Simulation summary

When interstitial C paired with an Al vacancy in Al3Hf (space group I4/mmm) (vacancy on the 4d Al site, in a hole beside the vacant site, D022 structure) is calculated with DFT-PBEsol (remark: not checked against measurements), the E_f − E_f,min for C sites, Al-rich limit bounded by zero native defect formation energy is 2.53 eV, the E_f − E_f,min for C sites, Hf-rich limit bounded by zero native defect formation energy is 1.79 eV and the relative formation energy of C (most stable site = 0) at chemical potentials midway between the two limits is 2.16 eV.
When interstitial C next to a vacancy of Al in Al3V (space group I4/mmm) (vacancy on the 2b Al site, D022 structure) is calculated with RPBE (remark: not checked against measurements), the E_f − E_f,min for C sites, Al-rich limit bounded by zero native defect formation energy is 1.09 eV, the E_f − E_f,min for C sites, V-rich limit bounded by zero native defect formation energy is 0.39 eV and the relative formation energy of C (most stable site = 0) at chemical potentials midway between the two limits is 0.74 eV.
When the reconfigured defect derived from C substituting for Zr in dizirconium silicide (Zr2Si) (space group I4/mcm) is calculated with DFT-PBEsol (remark: not checked against measurements; a host atom left its site as it relaxed), the E_f − E_f,min for C sites, Zr-rich limit bounded by zero native defect formation energy is 5.59 eV, the E_f − E_f,min for C sites, Si-rich limit bounded by zero native defect formation energy is 2.17 eV and the relative formation energy of C (most stable site = 0) at chemical potentials midway between the two limits is 3.08 eV.